We ran HISS on an O vacancy near the monoclinic-HfO₂(001)/amorphous-SiO₂ interface (0.2 Å into the monoclinic HfO2 from interface 1) (remark: one site in one model; the defect moves or rebonds away from this site; the same calculation in HSE06 missed its lab check) and found that its +2/0 transition energy with respect to the valence-band top of monoclinic HfO₂ is 5.19 eV.